Simulation summary

We ran transition-state theory on HSE06-D3(BJ)//r²SCAN+rVV10 on the etch step (*NH)2(*O)SiF + H2O(g) → (*NH)2SiF(OH) + *OH (H2O breaking the Si-O back bond; NH in place of two of the site's O neighbours) on α-cristobalite SiO2 cut along the (101) plane and hydroxylated to 4.9 Q³ Si–OH groups per nm² (1.63 nm² slab model) (remark: r2SCAN+rVV10 missed its lab check on barriers) and found that its common logarithm of the rate in s⁻¹ per empty site for crossing the barrier from the gas at 1 Torr and 25 °C is -20.8, its common logarithm of the rate in s⁻¹ per empty site for crossing the barrier from the gas at 1 Torr and 250 °C is -11.1, its common logarithm of the rate in s⁻¹ per empty site for crossing the barrier from the gas at 1 Torr and 600 °C is -5.8, its log10 of the rate constant in s⁻¹ for passage from the adsorbed state through the TS at 25 °C is -20.5, its log10 of the rate constant in s⁻¹ for passage from the adsorbed state through the TS at 250 °C is -6.6 and its log10 of the rate constant in s⁻¹ for passage from the adsorbed state through the TS at 600 °C is 0.8.

When the reaction N-GaEt2* + NH3 → N-GaEt(NH2)* + C2H6 (co-reactant's ligand exchange; following N-H* + GaEt3 → N-GaEt2* + C2H6; the grafted Ga is bonded to one N and one NH2 of the surface) on β-Si3N4(0001) with 6.0 NH2 and 6.0 NH per nm² (1.50 nm² cell) is calculated with transition-state theory on RPBE//r²SCAN+rVV10 (remark: r2SCAN+rVV10 missed its lab check on barriers), the lg(r/s⁻¹) per free surface site, gas → TS, 1 Torr, 100 °C is -12.5, the lg(r/s⁻¹) per free surface site, gas → TS, 1 Torr, 200 °C is -9.0, the lg(r/s⁻¹) per free surface site, gas → TS, 1 Torr, 300 °C is -6.8 and the lg(r/s⁻¹) per free surface site, gas → TS, 1 Torr, 400 °C is -5.2.

We ran transition-state theory on RPBE//r²SCAN+rVV10 on the etch step (*Si)2(*SiCl)Si• + CH2F2(g) → (*Si)2(*SiCl)SiF + CH2F(g) (the dangling bond taking F from CH2F2) on (100) silicon with a 2×1 dimer reconstruction and every dimer atom singly Cl-terminated (1.18 nm² slab model) (remark: r2SCAN+rVV10 missed its lab check on barriers; semilocal DFT tends to lower or remove radicals' barriers) and found that its common logarithm of the rate in s⁻¹ per empty site for crossing the barrier from the gas at 1 Torr and 25 °C is -11.5, its common logarithm of the rate in s⁻¹ per empty site for crossing the barrier from the gas at 1 Torr and 250 °C is -5.1 and its common logarithm of the rate in s⁻¹ per empty site for crossing the barrier from the gas at 1 Torr and 600 °C is -1.5.

We ran transition-state theory on HSE06-D3(BJ)//r²SCAN+rVV10 on the etch step (*Si)2(*SiH)Ge(OH) + H2O(g) → (*Si)2Ge(OH)2 + *SiH2 (H2O breaking the Ge-Si dimer bond) on hydrogen-passivated Si0.5Ge0.5(100)-2×1 surface with a single H bonded to every dimer atom (site: Ge, initial bonds: O 1.81 Å, Si 2.40 Å, Si 2.42 Å, Si 2.46 Å, bond broken: 2.46 Å, cell area: 1.22 nm²) (remark: r2SCAN+rVV10 missed its lab check on barriers; one random arrangement of the alloy) and found that its common logarithm of the rate in s⁻¹ per empty site for crossing the barrier from the gas at 1 Torr and 25 °C is -15.5, its common logarithm of the rate in s⁻¹ per empty site for crossing the barrier from the gas at 1 Torr and 250 °C is -7.9, its common logarithm of the rate in s⁻¹ per empty site for crossing the barrier from the gas at 1 Torr and 600 °C is -3.7, its log10 of the rate constant in s⁻¹ for passage from the adsorbed state through the TS at 25 °C is -12.9, its log10 of the rate constant in s⁻¹ for passage from the adsorbed state through the TS at 250 °C is -2.3 and its log10 of the rate constant in s⁻¹ for passage from the adsorbed state through the TS at 600 °C is 3.3.

When the reaction Ga(CH3)3(g) + H* → Ga(CH3)2* + CH4(g) (exchange with a surface group; the molecule's C atom bonds to the surface group's H atom, and the rest of the molecule stays on the surface) at a surface Al atom on H-covered AlN(0001) (H on three top atoms in four, 1.00 nm² cell) is calculated with transition-state theory on HSE06-D3(BJ)//r²SCAN+rVV10 (remark: not checked against measurements; other bonds change too), the lg(r/s⁻¹) per free surface site, gas → TS, 1 Torr, 1100 °C is -3.3, the lg(r/s⁻¹) per free surface site, gas → TS, 1 Torr, 1350 °C is -2.6 and the lg(r/s⁻¹) per free surface site, gas → TS, 1 Torr, 1600 °C is -2.1.

We ran transition-state theory on rev-vdW-DF2//r²SCAN+rVV10 on the ligand transfer F* + BCl3 → Cl* + BFCl2, which hands Cl to a top Al atom (originally bonded to 2 O and 2 F) on amorphous Al2O3 (7.2 F nm⁻²) (A = 1.11 nm² per surface cell) (remark: r2SCAN+rVV10 missed its lab check on barriers; a barrierless path may exist; a lower path may exist; one patch of a glass that a learned potential made; the surface is metastable, as it has a lower form) and found that its log10 of the pseudo-first-order rate constant in s⁻¹ per free site, from the gas at 1 Torr and 150 °C is 2.7, its log10 of the pseudo-first-order rate constant in s⁻¹ per free site, from the gas at 1 Torr and 250 °C is 2.4, its log10 of the pseudo-first-order rate constant in s⁻¹ per free site, from the gas at 1 Torr and 350 °C is 2.3, its lg(k/s⁻¹) at 150 °C, reactant already adsorbed is 9.3, its lg(k/s⁻¹) at 250 °C, reactant already adsorbed is 9.8 and its lg(k/s⁻¹) at 350 °C, reactant already adsorbed is 10.2.

We ran transition-state theory on RPBE//r²SCAN+rVV10 on the etch step (*Ge)2(*GeH)GeH + HF(g) → (*Ge)(*GeH)GeHF + *GeH (HF breaking the Ge-Ge back bond) on (100) germanium with a 2×1 dimer reconstruction and every dimer atom singly H-terminated (1.28 nm² slab model) (remark: r2SCAN+rVV10 missed its lab check on barriers) and found that its common logarithm of the rate in s⁻¹ per empty site for crossing the barrier from the gas at 1 Torr and 25 °C is -24.2, its common logarithm of the rate in s⁻¹ per empty site for crossing the barrier from the gas at 1 Torr and 250 °C is -12.5 and its common logarithm of the rate in s⁻¹ per empty site for crossing the barrier from the gas at 1 Torr and 600 °C is -6.1.

We ran transition-state theory on RPBE//r²SCAN+rVV10 on the etch step NF3(g) → 3 F (each on 1 Ga) + N (on 1 N), which frees N2 (NF3 breaking its N-F bond) on (10-10) face of GaN with no preadsorbed species (0.99 nm² slab model) (remark: not checked against measurements) and found that its common logarithm of the rate in s⁻¹ per empty site for crossing the barrier from the gas at 1 Torr and 25 °C is -3.3, its common logarithm of the rate in s⁻¹ per empty site for crossing the barrier from the gas at 1 Torr and 250 °C is -0.8 and its common logarithm of the rate in s⁻¹ per empty site for crossing the barrier from the gas at 1 Torr and 600 °C is 0.7.

When the reaction Si2H6(g) + H* → SiH3* + SiH4(g) (exchange with a surface group; the molecule's Si atom bonds to the surface group's H atom, and the rest of the molecule stays on the surface) at a surface P atom on H-terminated InP(001)-(2×2) (one H on each dimer, 1.39 nm² cell) is calculated with transition-state theory on RPBE//r²SCAN+rVV10 (remark: not checked against measurements), the log_10 r for barrier crossing from the gas phase (r in s⁻¹ per unoccupied site, p = 1 Torr, T = 400 °C) is -11.8, the log_10 r for barrier crossing from the gas phase (r in s⁻¹ per unoccupied site, p = 1 Torr, T = 550 °C) is -9.2 and the log_10 r for barrier crossing from the gas phase (r in s⁻¹ per unoccupied site, p = 1 Torr, T = 700 °C) is -7.3.

We ran transition-state theory on RPBE//r²SCAN+rVV10 on the ligand transfer F* + Al(CH3)3 → CH3* + AlF(CH3)2, which hands CH3 to a top Y atom (originally bonded to 8 F) on (010) YF3 (A = 1.66 nm² per surface cell) (remark: r2SCAN+rVV10 missed its lab check on barriers; a higher saddle may lie on the way; a lower path may exist; the products lie above the transition state; the saddle may be that of another motion) and found that its log10 of the pseudo-first-order rate constant in s⁻¹ per free site, from the gas at 1 Torr and 150 °C is -12.0, its log10 of the pseudo-first-order rate constant in s⁻¹ per free site, from the gas at 1 Torr and 250 °C is -9.6 and its log10 of the pseudo-first-order rate constant in s⁻¹ per free site, from the gas at 1 Torr and 350 °C is -8.0.

We ran transition-state theory on RPBE//r²SCAN+rVV10 on the etch step CCl4(g) → CCl3 (near the surface, with no covalent bond to it) + Cl (on 2 Hf), where the CCl3 is held as a cation (CCl4 breaking its C-Cl bond) on adsorbate-free m-HfO2(001) (A = 1.06 nm² per surface cell) (remark: not checked against measurements; the surface is metastable, as it has a lower form) and found that its log10 of the pseudo-first-order rate constant in s⁻¹ per free site, from the gas at 1 Torr and 25 °C is -17.6, its log10 of the pseudo-first-order rate constant in s⁻¹ per free site, from the gas at 1 Torr and 250 °C is -9.2 and its log10 of the pseudo-first-order rate constant in s⁻¹ per free site, from the gas at 1 Torr and 600 °C is -4.6.